[PET-OMat-S (machine-learned potential)] Ru₄Pd₂Ni₂Si₅Ge₃ (space group Cm, monoclinic): shear modulus (VRH average) = 72.04 GPa, Young's modulus E in the Hill approximation = 188.1 GPa, highest phonon frequency at q = 0 for the cell used in the calculation = 383.1 1/cm, mixing enthalpy with respect to Pm Ru₂PdNiGe₄ and Pm Ru₂PdNiSi₄ = 14.53 meV atom⁻¹, ν_VRH = 0.305, speed of sound (longitudinal, polycrystalline) = 5.672 km s⁻¹
[r2SCAN] Fe₂Co₂Al₇ (space group C2/m, monoclinic), (0 1 0) facet, 3.7 Å thin film: average DOS within approximately ±0.2 eV of the Fermi level = 0.542 states/eV per atom, spin polarization ratio near the Fermi energy = 4.31 %, largest on-site spin moment = 2.438 μ_B
[WC] La2AgF8 (space group C2/m), (010) surface, 16.9 Å film (remark: doubtful: it includes the strain energy of another functional's geometry): surface energy γ = 0.49 J/m2
[HSE06] ZnGa₄As₄S (space group R3m, rhombohedral), (112̄0) facet, 6.0 Å thin film: surface energy γ = 0.66 J/m2
[HSE06@PBE] BaCaPb2Sn4O12 (space group P4/mmm): computed VBM–CBM gap = 3.11 eV
[r2SCAN] YPdBC (space group P4/nmm, tetragonal): unit cell dimension a = 3.739 Å, lattice parameter c = 7.769 Å
[r²SCAN+rVV10] pyrochlore In₂Si₂O₇, Cr_Si, site fraction 1/8: total spin moment ms of the cell = 2 μ_B, largest on-site spin moment = 1.787 μ_B
[vdW-DF-cx] MoRh₂Al (space group P4/mmm, tetragonal), (1 1 0) facet, 4.0 Å thin film: average DOS within approximately ±0.2 eV of the Fermi level = 1.104 states/eV per atom
[LDA] AuAg₄In (space group P3m1, trigonal) (remark: doubtful: it includes the strain energy of another functional's geometry): formation energy per atom = 0.04 eV per atom
[r²SCAN+rVV10] SrMo₂Si₂C (space group P4/mmm, tetragonal), neutral Hᵢ, 24-atom simulation cell, with respect to the elemental phases: defect formation enthalpy ΔHf = 0.28 eV
[HSEsol] Ca₂MnI₆, Br_I in a sheet, site fraction 1/24: electron affinity = 2.88 eV
[r2SCAN] HfZrBiSb (space group P3̄m1, trigonal), (112̄0) facet, 8.2 Å thin film: vacuum work function = 4.40 eV